DFT results

When chalcopyrite-type LiPN<sub>2</sub> (at 300 K) is calculated with r²SCAN, the intragranular κ<sub>lat</sub> along the a axis (grain size 100 nm) is 23 W/mK, the b-axis lattice thermal conductivity of a single 100 nm grain is 23 W/mK and the single-grain lattice thermal conductivity κ<sub>l</sub> (c axis, 100 nm grain) is 24 W/mK.

When Ba5 Ir2 O9 [P321] is calculated with r²SCAN, the wavenumber of the most intense infrared band is 449 1/cm, the intensity of the strongest IR band is 2628 km/mol, the total IR intensity is 10624 km/mol and the highest infrared-active longitudinal optical mode frequency is 633 1/cm.